[HSE06 on r2SCAN+rVV10 geometries] a free-standing (010) film of 4 cation layers cut from polar orthorhombic (Pca21) ZrO2, polar axis c, in-plane lattice relaxed, with areas as cut, bare (remark: not checked against measurements; the k-mesh can miss a band edge): mean IE of the two faces = 8.20 eV, EA (average of both surfaces) = 3.10 eV, theoretical energy band gap (counting any surface states) = 5.1 eV
[HSE06 (relaxed in HSE06)] O_i in a-In-Ga-Zn-O (In:Ga:Zn = 2:3:1), peroxide site, bond lengths at q = 0: O(1)–Ga 1.94 Å, O(1)–In 2.12 Å, O(2)–Ga 2.00 Å, O(2)–In 2.61 Å (remark: a learned potential made the glass; not checked against measurements, and a related check on crystals missed; one site in one model; includes a lasting rearrangement of the glass): charge-state transition level (-/0) under the CBM = 1.28 eV, charge-state transition level (2-/-) under the CBM = 1.73 eV, charge-state transition level (2-/0) referenced to the VBM = 1.13 eV, charge-state transition level (-/0) referenced to the VBM = 1.35 eV, charge-state transition level (2-/-) referenced to the VBM = 0.91 eV
[r2SCAN meta-GGA] wurtzite GaN (space group P63mc), interstitial Rh, net spin 2 μB at charge +1 and 1 μB at charge 0 (remark: this method missed its lab check): charge-state transition level (0/+) referenced to the VBM = 1.31 eV, charge-state transition level (0/+) under the CBM = 1.06 eV
[B2GP-PLYP-D3(BJ)//ωB97X-D3(BJ)] appearance of Br⁺ from gaseous InBr3 under electron impact (co-products: InBr2 + 2 e⁻) (remark: not checked against measurements): 0 K thermochemical limit for the reaction = 14.78 eV
[DFT (PBEsol)] α-quartz SiO2(10-10) with 7.6 vicinal silanols per nm², band of the O-H stretch of hydrogen-bonded OH bonded to Si (5 modes per cell), in-plane cell area of 1.3 nm² (remark: such values missed their lab check in r2SCAN+rVV10): ω_harm (intensity-weighted mean) = 3119 cm^-1
[optB88-vdW//rev-vdW-DF2] CHCHCHCHC* → CHCHCCHC* + H* on Co(0001) (remark: the same calculation in rev-vdW-DF2 missed its lab check): transition-state energy relative to the adsorbed reactant = 0.66 eV
[HSE06 on r2SCAN geometries] amorphous InGaZnO4 (cooled at 3 K/ps), H atom (of a hydroxyl; nearest O at 0.975 and 1.89 Å; its O has In at 2.18 Å (which has 5 O), In at 2.26 Å (4 O)) at interstitial H (charge -1; as a hydroxyl; nearest metals Ga at 2.4 Å, In at 2.5 Å, Zn at 2.6 Å, In at 2.6 Å and Ga at 3.5 Å) (remark: such values missed their lab check, which had only other elements; a learned potential made the glass; metals trap two of the electrons, and in HSE06 such forms are almost never as stable as charge +1; includes a lasting rearrangement of the glass): ²H QCC (C_Q) = 0.262 MHz, quadrupolar asymmetry = 0.09
[r2SCAN+rVV10] wurtzite polymorph of ZnO missing 4.17% of its lattice oxygen with the resulting vacancies uncompensated, fully relaxed Zn48O46 supercell (remark: this method missed its lab check): ε∞ perpendicular to c = 4.48, out-of-plane optical dielectric constant (parallel to c) = 4.56